Calculated properties

With r²SCAN, we obtain for hexagonal PdSrSb (space group P-6m2) an E_form of -1.0 eV atom⁻¹.
With SevenNet-0 (machine-learned potential), we obtain for tetragonal Co4Ca4B3C (space group I4mm) an E_form of -0.3 eV atom⁻¹.
With GGA-PBEsol, we obtain for monoclinic In3Pt2Y2 (space group C2/m) an E_form of -0.8 eV atom⁻¹.
With GGA-PBEsol, we obtain for Au3In3S3TeSe2 (space group Cm) an E_form of -0.2 eV atom⁻¹.
With PET-OMat-S (machine-learned potential), we obtain for monoclinic BaLi2SiSTe3 (space group Cm) an E_form of -1.0 eV atom⁻¹.
Calculations on In7GaSe8 (space group R3m) with rev-vdW-DF2 (remark: doubtful: it includes the strain energy of another functional's geometry) yield an E_form of -0.5 eV atom⁻¹.
With GGA-PBEsol, we obtain for MgScGa (space group P63/mmc) an E_form of -0.5 eV atom⁻¹.
Calculations on orthorhombic PbSbO2I (space group Cmcm) with MS0 yield an E_form of -1.2 eV atom⁻¹.
Calculations on monoclinic Zr3C2O (space group C2/m) with BEEF-vdW (remark: doubtful: it includes the strain energy of another functional's geometry) yield an E_form of -1.6 eV atom⁻¹.
Calculations on NaLaTl2I6 (space group R3) with r2SCAN+rVV10 yield an E_form of -1.5 eV atom⁻¹.
With PET-MAD-S 1.6 (machine-learned potential), we obtain for a sheet of AuAsTe (space group Pca21) (1 layer) (remark: doubtful: it includes the strain energy of another functional's geometry) an E_form of 0.0 eV atom⁻¹.
Calculations on orthorhombic In2CoZr4Hf2 (space group Amm2) with r²SCAN yield an E_form of -0.3 eV atom⁻¹.
With HSE06, we obtain for Hf3ZrCo2 (space group Pmc21) (remark: doubtful: it includes the strain energy of another functional's geometry) an E_form of -0.1 eV atom⁻¹.
Calculations on NbCr6Sn3Ge3 (space group P3m1) with TM (remark: doubtful: it includes the strain energy of another functional's geometry) yield an E_form of 0.0 eV atom⁻¹.
Calculations on tetragonal Pd2Ta3 (space group I4/mmm) with r²SCAN yield an E_form of -0.3 eV atom⁻¹.
With GGA-PBEsol, we obtain for La3Pt4Zn3Cd (space group Cm) an E_form of -0.8 eV atom⁻¹.
Calculations on orthorhombic Zn3CdSe2Te2 (space group Amm2) with r²SCAN yield an E_form of -0.7 eV atom⁻¹.
Calculations on monoclinic Ga2InAs2Sb (space group Cm) with GGA-PBEsol yield an E_form of -0.2 eV atom⁻¹.
Calculations on monoclinic PbAuNaSe2 (space group P2/c) with WC (remark: doubtful: it includes the strain energy of another functional's geometry) yield an E_form of -0.5 eV atom⁻¹.
With r2SCAN+rVV10, we obtain for trigonal Co9MoTa2 (space group P-3m1) an E_form of 0.0 eV atom⁻¹.
With PET-OMat-S+D3(BJ) (machine-learned potential), we obtain for monoclinic Bi2Ca2TeSe3Br2 (space group Cm) an E_form of -1.2 eV atom⁻¹.
Calculations on an ultrathin sheet of monoclinic Mo3Ta2S10 (space group Cm) (1 layer thick) with rev-vdW-DF2 (remark: doubtful: it includes the strain energy of another functional's geometry) yield an E_form of -1.1 eV atom⁻¹.
Calculations on rhombohedral CoLa2Ba (space group R3m) with PET-OMat-S (machine-learned potential) yield an E_form of -0.1 eV atom⁻¹.
With r2SCAN+rVV10, we obtain for trigonal SnAlBaH (space group P3m1) (remark: doubtful: it includes the strain energy of another functional's geometry) an E_form of -0.6 eV atom⁻¹.